First-principles data

1. Cs2CuF4 (space group I4/mmm, no. 139): r2SCAN magnetization M 0.0 μB/atom
2. Cs2KGaBr6 (space group Fm-3m, no. 225): r2SCAN+rVV10 magnetization M 0.0 μB/atom
3. Cs2CaScI6 (space group P-6m2, no. 187): r2SCAN+rVV10 mass density 4.36 g/cm^3, atomization energy per atom 3.34 eV per atom
4. CsScV2O7 (space group R3m, no. 160): r2SCAN mass density 3.25 g/cm^3, atomization energy per atom 5.97 eV per atom
5. vanadium difluoride (space group Pbca, no. 61): r2SCAN+U+rVV10 magnetization M 0.0 μB/atom
6. ordered Rb0.8Li0.2Cl (space group P4/m, no. 83): r2SCAN+rVV10 magnetization M 0.0 μB/atom
7. Cu2HgO4 (space group I41/a, no. 88): PBE magnetization M 0.0 μB/atom
8. CaAgVO4 (space group Fdd2, no. 43): r2SCAN+U formation energy per atom -2.3 eV per atom